Task: estimate the r2SCAN+rVV10//rev-vdW-DF2 result for RuOF4* → RuF4* + O* on Ru(0001) precovered with 11.8 H/nm² (1.02 nm² cell) (remark: the same calculation in rev-vdW-DF2 missed its lab check on clean surfaces' barriers).
Answer: activation energy (Ea) relative to the adsorbed reactant state 0.32 eV, energy of the activated complex relative to the reactant in the gas phase -3.33 eV and ETS(covered) − ETS(clean), both relative to the gas phase 2.04 eV